Simulation summary

Q: What does DFT-HSE06 give for oxygen interstitial near the interface between orthorhombic Hf₀.₅Zr₀.₅O₂(100) and amorphous Al₂O₃ (0.6 Å into the orthorhombic Hf0.5Zr0.5O2 from interface 1, bonded to 1 Al + 1 Hf + 1 O + 1 Zr at charge +2, bonded to 1 Al + 1 Hf + 1 Zr at charge -2) (remark: one site in one model; a metastable level; the defect moves or rebonds away from this site; this method missed its lab check; includes rebonding)?
A: The vertical level for charge -1 → -2 above the VBM of orthorhombic Hf₀.₅Zr₀.₅O₂ is 4.15 eV, the reorganization energy in the final charge state, q = -1 → -2 is 2.06 eV, the vertical level for charge -2 → -1 above the VBM of orthorhombic Hf₀.₅Zr₀.₅O₂ is 0.57 eV, the reorganization energy in the final charge state, q = -2 → -1 is 1.52 eV and the ΔQ between the relaxed geometries of charge states -1 and -2 is 7.1 amu^½ Å.

Q: What does DFT-HSE06 give for oxygen interstitial near the interface between orthorhombic Hf₀.₅Zr₀.₅O₂(100) and amorphous SiO₂ (0.4 Å into the orthorhombic Hf0.5Zr0.5O2 from interface 1, bonded to 1 Hf + 2 O at charge +2, bonded to 1 Hf + 1 Si + 1 Zr at charge -2) (remark: one site in one model; the defect moves or rebonds away from this site; its depth differs with its charge; this method missed its lab check; includes rebonding)?
A: The vertical level for charge +1 → 0 above the VBM of orthorhombic Hf₀.₅Zr₀.₅O₂ is 5.00 eV, the reorganization energy in the final charge state, q = +1 → 0 is 3.60 eV and the ΔQ between the relaxed geometries of charge states +1 and 0 is 23.9 amu^½ Å.